Simulation summary

Compound, System, Functional, Result
gaseous TaF5(PH3)⁻, "doublet, anion of: pentafluoro(phosphine)tantalum", ωB97X-D3(BJ), minimum Ta–F distance between central atom and ligand 1.934 Å; center-to-ligand d_max(Ta–F) 1.989 Å; Ta–P interatomic distance 2.586 Å; smallest angle subtended at tantalum by two bonded fluorine atoms 87 deg; maximum F–Ta–F valence angle 175 deg; smallest fluorine–tantalum–phosphorus angle 79 deg
gaseous TaF5(NH2Me), -, PBE0-D3(BJ), "r_min(Ta–F), centre to ligand 1.853 Å; longest center-to-ligand Ta-F distance 1.881 Å; interatomic distance between the central tantalum atom and the nitrogen atom of the ligand 2.311 Å; q_IAO of the central Ta 2.20 e; Q_Bader of the central Ta 3.26 e"
gaseous TaF4(NH2), name: amidotetrafluorotantalum, ωB97X-D3(BJ), minimum Ta–F distance between central atom and ligand 1.869 Å; center-to-ligand d_max(Ta–F) 1.885 Å; Ta–N interatomic distance 1.951 Å; smallest angle subtended at tantalum by two bonded fluorine atoms 91 deg; maximum F–Ta–F valence angle 174 deg; smallest fluorine–tantalum–nitrogen angle 87 deg
gaseous TaF5(AsH3), name: (arsine)pentafluorotantalum, ωB97X-D3(BJ), minimum Ta–F distance between central atom and ligand 1.855 Å; center-to-ligand d_max(Ta–F) 1.887 Å; Ta–As interatomic distance 2.808 Å; smallest arsenic–tantalum–fluorine angle 80 deg; θ_max(As–Ta–F) 179 deg; smallest angle subtended at tantalum by two bonded fluorine atoms 88 deg
gaseous TaF5(AsH3)⁻, "doublet, anion of: (arsine)pentafluorotantalum", ωB97X-D3(BJ), minimum Ta–F distance between central atom and ligand 1.930 Å; center-to-ligand d_max(Ta–F) 1.992 Å; Ta–As interatomic distance 2.687 Å; smallest arsenic–tantalum–fluorine angle 79 deg; θ_max(As–Ta–F) 180 deg; smallest angle subtended at tantalum by two bonded fluorine atoms 87 deg
gaseous TaF4(NHtBu), name: (tert-butylamido)tetrafluorotantalum, ωB97X-D3(BJ), minimum Ta–F distance between central atom and ligand 1.877 Å; center-to-ligand d_max(Ta–F) 1.887 Å; Ta–N interatomic distance 1.937 Å; smallest angle subtended at tantalum by two bonded fluorine atoms 90 deg; maximum F–Ta–F valence angle 178 deg; smallest fluorine–tantalum–nitrogen angle 89 deg
gaseous TaF5(PH3), name: pentafluoro(phosphine)tantalum, ωB97X-D3(BJ), minimum Ta–F distance between central atom and ligand 1.857 Å; center-to-ligand d_max(Ta–F) 1.888 Å; Ta–P interatomic distance 2.739 Å; smallest angle subtended at tantalum by two bonded fluorine atoms 88 deg; maximum F–Ta–F valence angle 161 deg; smallest fluorine–tantalum–phosphorus angle 79 deg